DFT results

Calculations on an Al substitutional on Si adjacent to an interstitial H atom in quartz (SiO2) in P3221 (charge +1, spin 1/2, about C1 symmetry, nucleus: Si with 4 O at 1.59 to 1.67 Å, 1.67 Å from the atom with the most spin) with HSE06 (remark: HSE06, which gave the structure, may spread the hole too far) yield a site spin magnetisation (Voronoi-cell integration) of -0.012 electrons, a l = 0 projected spin population in the atom's PAW sphere of -0.003 electrons, an integrated p spin density inside the atomic PAW sphere of -0.008 electrons and a d-orbital spin population in the atom's PAW sphere of -0.004 electrons.

With r2SCAN on HSE06 geometries, we obtain for an interstitial Co atom in 4H-SiC in P63mc (4H polytype, charge +1, spin 1, about C3v symmetry, nucleus: C with 4 Si at 1.87 to 1.98 Å and 1 Co at 2.12 Å, 2.12 Å from the atom with the most spin, mean of 3 alike) a site spin magnetisation (Voronoi-cell integration) of 0.017 electrons.

Calculations on substitutional Cd in Si (charge +1, spin 3/2, about Td symmetry, nucleus: Si with 4 Si at 2.35 to 2.36 Å, 5.97 Å from the atom with the most spin, mean of 12 alike) with r2SCAN on HSE06 geometries yield a site spin magnetisation (Voronoi-cell integration) of 0.036 electrons.

Calculations on a Cr substitutional on Si in β-Si3N4 (charge -2, spin 2, about Cs symmetry, nucleus: Cr with 4 N at 1.94 to 2.00 Å, part of the defect and with the most spin) with DD-PBE0 on HSE06 geometries yield a site spin magnetisation (Voronoi-cell integration) of 3.495 electrons.